Within DFT-r2SCAN, a substitutional Cl impurity at the S site in ordered Mg0.25Zn0.75S in P-43m (1 of 16 replaced) is found to have an a of 5.501 angstrom, an average of the 4 shortest interatomic distances from the doping site of 2.607 angstrom and a volumetric strain based on volume per atom of 2.375 %.
Cd substituting for Ag in Sr6AgCu in P-31c (1 in 4) was studied in DFT-r2SCAN, where its a equals 7.668 angstrom, its length of lattice vector c equals 14.60 angstrom, its average of the 6 shortest interatomic distances from the doping site equals 3.281 angstrom and its volumetric strain based on volume per atom equals 0.935 %.
A substitutional Bi impurity at the Te site (site 3 of 3) in ordered W0.5Mo0.5S1.25Te0.75 in P3m1 (1 of 9 replaced) was studied in r2SCAN+D3(BJ), where its a equals 3.293 angstrom, its length of lattice vector c equals 26.19 angstrom, its average of the 3 shortest interatomic distances from the doping site equals 2.914 angstrom and its volumetric strain based on volume per atom equals 0.078 %.
A substitutional Mg impurity at the Cu site in As2Cu4Sr in P42/mnm (1 of 16 replaced) was studied in DFT-r2SCAN, where its a equals 7.662 angstrom, its length of lattice vector c equals 3.971 angstrom, its average of the 9 shortest interatomic distances from the doping site equals 2.750 angstrom and its volumetric strain based on volume per atom equals 1.983 %.
Within DFT-r2SCAN, a substitutional Ge impurity at the Sb site in P2SbSr4 in I-42d (1 of 4 replaced) is found to have an a of 9.541 angstrom, a length of lattice vector c of 9.414 angstrom, an average of the 8 shortest interatomic distances from the doping site of 3.369 angstrom and a volumetric strain based on volume per atom of -0.911 %.
A substitutional Pb impurity at the Ga site (site 1 of 6) in As4Ga6PSb in Cm (1 of 18 replaced) was studied in DFT-r2SCAN, where its a equals 15.05 angstrom, its lattice parameter b equals 4.075 angstrom, its length of lattice vector c equals 9.718 angstrom, its average of the 4 shortest interatomic distances from the doping site equals 2.756 angstrom and its volumetric strain based on volume per atom equals 2.467 %.
A substitutional Mn impurity at the Ir site in Ir4Ni in C2/m (1 of 24 replaced) was studied in DFT-PBEsol, where its a equals 8.434 angstrom, its lattice parameter b equals 3.759 angstrom, its length of lattice vector c equals 5.960 angstrom, its average of the 12 shortest interatomic distances from the doping site equals 2.640 angstrom and its volumetric strain based on volume per atom equals -0.571 %.
Mn substituting for Zr (6-fold site) in Zr3AlC2 MAX phase in P63/mmc (1 in 18) was studied in DFT-r2SCAN, where its a equals 3.319 angstrom, its length of lattice vector c equals 19.74 angstrom, its average of the 6 shortest interatomic distances from the doping site equals 2.333 angstrom and its volumetric strain based on volume per atom equals -1.915 %.
AlCFeNi2 in P4/mmm was studied in DFT-PBEsol, where its a equals 3.734 angstrom, its length of lattice vector c equals 3.681 angstrom, its mass density equals 6.865 g/cc, its mean NN distance equals 2.007 angstrom and its average distance d_avg from Al to the 12 nearest atoms equals 2.628 angstrom.
A substitutional Nb impurity at the Zr site (14-fold site) in MoRh2Zr3 in P4/mmm (1 of 12 replaced) was studied in DFT-r2SCAN, where its a equals 3.312 angstrom, its length of lattice vector c equals 9.736 angstrom, its average of the 14 shortest interatomic distances from the doping site equals 3.031 angstrom and its volumetric strain based on volume per atom equals -0.859 %.
Within DFT-PBEsol, a substitutional Se impurity at the I site (3-fold site) in AmI2 in P21/c (1 of 16 replaced) is found to have an a of 7.196 angstrom, a lattice parameter b of 8.011 angstrom, a length of lattice vector c of 7.651 angstrom, an average of the 3 shortest interatomic distances from the doping site of 2.851 angstrom and a volumetric strain based on volume per atom of -1.675 %.
Within DFT-r2SCAN, a substitutional Si impurity at the P site in BrPZn2 in I-42d (1 of 10 replaced) is found to have an a of 5.706 angstrom, a length of lattice vector c of 11.60 angstrom, an average of the 4 shortest interatomic distances from the doping site of 2.343 angstrom and a volumetric strain based on volume per atom of 0.736 %.